compound; symmetry; system; method; distance between the Ti-N neighbours that the load stretches most (at 12.5% tensile strain) [Å]; distance between the Ti-N neighbours that the load stretches most (at 15% tensile strain) [Å]; distance between the Ti-N neighbours that the load stretches most (at 17.5% tensile strain) [Å]; distance between the Ti-N neighbours that the load stretches most (at 20% tensile strain) [Å]
TiN; Fm-3m; ordered alloy with Sc on 1 of 8 Ti sites, neutral Ti7ScN8 cell of symmetry Fm-3m, in tension along [100], other stresses relaxed; r2SCAN; 2.365; 2.423; 2.476; 2.534